Computed values

With DFT-LDA, we obtain for an antiparallel bilayer of WS2 on MoS2 midway between AbA BaB and AbA CbC stacking (atomic planes lettered upward, capitals mark anions, mismatch taken up by strain, field D/ε0 applied normal to the layers, positive when directed upward, atomic coordinates frozen) (remark: not checked against measurements) an energy relative to AbA BaB stacking at -2 V/nm of 27.38 meV per unit cell, an energy relative to AbA BaB stacking at -1 V/nm of 27.43 meV per unit cell, an energy relative to AbA BaB stacking at -0.4 V/nm of 27.46 meV per unit cell, an energy relative to AbA BaB stacking at 0 V/nm of 27.47 meV per unit cell, an energy relative to AbA BaB stacking at 0.4 V/nm of 27.48 meV per unit cell and an energy relative to AbA BaB stacking at 1 V/nm of 27.49 meV per unit cell.